Formula; Case; Functional; Remark; Widening of the opening (mean in-plane move of the nearest atoms away from the guest) [Å]; Largest displacement of an atom of the sheet [Å]; Deformation energy of the sheet [eV]; Net spin moment [μB]
one H2O molecule on free-standing pristine monolayer InSe; at the maximum of the minimum-energy path through the sheet; r2SCAN+rVV10; bonds of the sheet break open; 0.80; 1.49; 2.27; 0.00
one O2 molecule on free-standing nanoporous monolayer h-BN (one six-atom ring removed, 6 rim atoms each terminated by one H); at the maximum of the minimum-energy path through the sheet; r2SCAN+rVV10; the molecule can also react with the sheet; 0.12; 1.35; 0.56; 2